First-principles data

compound  symmetry  system  theory  work function Φ [eV]
ZrPtGe (001) surface  Pnma  7.7 Å slab  PBEsol  4.04